First-principles data

Task: estimate the r²SCAN+rVV10 result for tetrakis(dimethylamido)hafnium adsorbed on disordered RuO2 layer on Ru(0001), with 3.8 OH per nm² (a model of ruthenium's native oxide) (1.57 nm² cell) (remark: a structure isn't fully relaxed; includes a change of the surface's moments; includes a rearrangement of the surface; one patch of a glass that a learned potential made).
Answer: dipole moment change per cell upon adsorption (positive end outward = positive) 1.12 e Å, ΔΦ -1.29 eV, ZPE correction to E_ads 0.17 eV and ΔS_ads^harm at 250 °C, 1 bar -283 J/(mol K)

Task: estimate the r2SCAN meta-GGA result for wurtzite-type ZnO with beryllium substituted on 8.33% of the cation sites ((0001) film at +1% biaxial strain, one quasi-random Zn44Be4O48 cell) (remark: not checked against measurements).
Answer: c-axis longitudinal speed of sound under open-circuit conditions 6.49 km s⁻¹

Task: estimate the rev-vdW-DF2 result for the elementary step IrF* + H* ⟶ Ir* + HF* on Al/Ir-terminated IrAl(110) (remark: the saddle is only one stage's, and another may be higher; DFT didn't follow the whole path).
Answer: iridium-fluorine distance in the activated complex (bond being broken) 2.17 Å, F-H separation at the saddle point for the nascent bond 1.27 Å, absolute value of the transition-state imaginary frequency, frozen slab 1046 cm-1, net Bader charge of the adsorbate at the transition state -1.14 e and ZPE correction to Ea,fwd -0.07 eV

Q: What does ωB97M-V//ωB97X-D3(BJ) give for the gas-phase dissociation SiMe2(OSiMe3)2 → CH3Si(O)(CH3)OSi(CH3)3 + SiMe3 (parent molecule: octamethyltrisiloxane) (remark: not checked against measurements)?
A: The bond dissociation energy D_0 is 5.97 eV.